r2SCAN with spin–orbit coupling gives CuErBaS₃ in No. 63 an intrinsic electron or hole concentration at 900 K of 1.8e+16 cm⁻³. r2SCAN with spin–orbit coupling predicts that ZnAg₂Ba₂O₂Se₂ in No. 64 has an intrinsic electron or hole concentration at 900 K of 6.6e+15 cm⁻³. r2SCAN with spin–orbit coupling predicts that InAgGeSe₄ in No. 82 has an intrinsic electron or hole concentration at 900 K of 1.1e+16 cm⁻³. r2SCAN with spin–orbit coupling gives WTe₂ (tungsten ditelluride) in No. 160 (remark: The undoped crystal's own electrons and holes change the coefficient by 10 μV/K or more up to 10¹⁹ per cm³ at 900 K, and the second set's often at heavier doping and lower temperature too. Those values hang on the gap, and on giving electrons and holes the same relaxation time. r2SCAN usually makes a gap too narrow. HSE06 gives these bands a gap of 0.96 eV) an intrinsic electron or hole concentration at 600 K of 6.1e+16 cm⁻³ and an intrinsic electron or hole concentration at 900 K of 1.6e+18 cm⁻³. HSE06 with spin–orbit coupling gives Zr2TiNi4Sb4 in I-42m an intrinsic electron or hole concentration at 600 K of 1.5e+17 cm⁻³ and an intrinsic electron or hole concentration at 900 K of 2.8e+18 cm⁻³. r2SCAN with spin–orbit coupling gives Ni₃Hf in No. 166 (remark: The undoped crystal's own electrons and holes change the coefficient by 10 μV/K or more up to 10²¹ per cm³ at 300 K, up to 10²¹ at 600 K and up to 10²¹ at 900 K, and the second set's often at heavier doping and lower temperature too. Those values, of which some even have their sign reversed, hang on the overlap, and on giving electrons and holes the same relaxation time. HSE06 gives these bands no gap) an intrinsic electron or hole concentration at room temperature of 9.7e+20 cm⁻³, an intrinsic electron or hole concentration at 600 K of 1.1e+21 cm⁻³ and an intrinsic electron or hole concentration at 900 K of 1.2e+21 cm⁻³. r2SCAN with spin–orbit coupling predicts that HfBa₂Se₄ in No. 139 (remark: The undoped crystal's own electrons and holes change the coefficient by 10 μV/K or more up to 10¹⁸ per cm³ at 600 K and up to 10¹⁹ at 900 K, and the second set's often at heavier doping and lower temperature too. Those values, of which some even have their sign reversed, hang on the gap, and on giving electrons and holes the same relaxation time. r2SCAN usually makes a gap too narrow. HSE06 gives these bands a gap of 1.12 eV) has an intrinsic electron or hole concentration at 600 K of 5e+16 cm⁻³ and an intrinsic electron or hole concentration at 900 K of 1.2e+18 cm⁻³. HSE06 with spin–orbit coupling gives BeP₂ (beryllium diphosphide) in No. 15 an intrinsic electron or hole concentration at 900 K of 9.1e+15 cm⁻³. r2SCAN with spin–orbit coupling gives AgI (silver iodide) in No. 216 an intrinsic electron or hole concentration at 900 K of 1.6e+15 cm⁻³. r2SCAN with spin–orbit coupling gives PtIn8O8 in Fm-3m (remark: The undoped crystal's own electrons and holes change the coefficient by 10 μV/K or more up to 10¹⁸ per cm³ at 900 K, and the second set's often at heavier doping and lower temperature too. Those values hang on the gap, and on giving electrons and holes the same relaxation time. r2SCAN usually makes a gap too narrow. HSE06 gives these bands a gap of 1.66 eV) an intrinsic electron or hole concentration at 900 K of 1.3e+17 cm⁻³. r2SCAN with spin–orbit coupling gives ordered CdTe₀.₇₅S₀.₂₅ in No. 25 (remark: The undoped crystal's own electrons and holes change the coefficient by 10 μV/K or more up to 10¹⁸ per cm³ at 900 K, and the second set's often at heavier doping and lower temperature too. Those values hang on the gap, and on giving electrons and holes the same relaxation time. r2SCAN usually makes a gap too narrow. HSE06 gives these bands a gap of 1.15 eV) an intrinsic electron or hole concentration at 600 K of 4.5e+15 cm⁻³ and an intrinsic electron or hole concentration at 900 K of 1.3e+17 cm⁻³. HSE06 with spin–orbit coupling gives OsGe2 in C2/m an intrinsic electron or hole concentration at room temperature of 5.1e+17 cm⁻³, an intrinsic electron or hole concentration at 600 K of 1.2e+19 cm⁻³ and an intrinsic electron or hole concentration at 900 K of 4.7e+19 cm⁻³.